When trigonal ZrNbVN$_3$ (P$\bar{3}$m1, no. 164) is calculated with r2SCAN, the phonon resistivity ρ$_{ph}$ perpendicular to c at room temperature is 42.56 μΩ cm, the phonon-limited electrical resistivity ρ$_c$ at room temperature is 99.54 μΩ cm, the electron-phonon coupling constant λ is 0.385 and the electronic mean free path ℓ at room temperature is 4.108 nm. We ran r2SCAN on monoclinic Ti$_2$MoAl$_2$ (C2/m, no. 12) and found that its volume per atom is 15.9 A^3/atom. When cubic NbNi$_3$ (Pm$\bar{3}$m, no. 221) is calculated with WC, the computed energy gap is 0.00 eV. When orthorhombic AgCuAl$_2$ (Cmme, no. 67) is calculated with r2SCAN+SOC, the computed energy gap is 0.00 eV. When cubic Ni$_2$AgSb (Fm$\bar{3}$m, no. 225) (in the Ni$_2$CuSb lattice) is calculated with LDA, the computed energy gap is 0.00 eV. We ran r2SCAN on MgCdPt2O6 (R3) (on the lattice of MgZnPt2O6) (remark: without LO-TO splitting) and found that its top zone-centre optical mode is 705 cm⁻¹. When C40 CrSi$_2$ (P6$_2$22, no. 180) ((0001) plane strained biaxially by -1%) is calculated with HSE06, the computed minimum direct energy gap is 1.685 eV. In experiments on unstrained CrSi2 (P6222), the smallest direct gap is 0.67 eV (optical absorption). We ran r2SCAN on Mg3ZnSe4 (R-3m) and found that its lattice parameter a is 3.840 Å, its cell parameter along the c axis is 37.60 Å, its mass density is 4.712 g/cm3, its mean nearest-neighbor separation is 2.706 Å, its min. Se–1NN distance is 2.678 Å and its longest Se bond length in the first coordination shell is 2.736 Å.